At the BLYP level, Au2CdGeSeSTe2 in Cm (remark: doubtful: it includes the strain energy of another functional's geometry) shows a formation energy of -0.15 eV/atom.
According to DFT (PBEsol), NaLiAgP in No. 216 has a formation energy of -0.29 eV/atom.
At the vdW-DF-cx level, TaMoAu in No. 65 shows a formation energy of -0.05 eV/atom.
At the hybrid DFT (HSE06) level, Ta2Co in No. 140 shows a formation energy of -0.05 eV/atom.
According to r2SCAN+rVV10, ordered In0.5Al0.5GaO3 in No. 8 has a formation energy of -2.35 eV/atom.
According to DFT (r2SCAN), LiIn2SbTe2 in No. 119 has a formation energy of -0.59 eV/atom.
At the hybrid DFT (HSE06) level, RhCu4Al5 in No. 83 shows a formation energy of -0.45 eV/atom.
At the AM05 level, AlTiZnGa in No. 47 shows a formation energy of -0.43 eV/atom.
According to hybrid DFT (HSE06), ordered NaTaSe0.5S1.5 in No. 156 (remark: doubtful: it includes the strain energy of another functional's geometry) has a formation energy of -1.25 eV/atom.
According to DFT (r2SCAN), TiPd2In in P4/mmm has a formation energy of -0.61 eV/atom.
At the DFT-LDA level, Zr2PdNi3In2 in P-4m2 (remark: doubtful: it includes the strain energy of another functional's geometry) shows a formation energy of -0.52 eV/atom.
At the hybrid DFT (HSE06) level, MgHf2Zr in P4mm (remark: doubtful: it includes the strain energy of another functional's geometry) shows a formation energy of 0.04 eV/atom.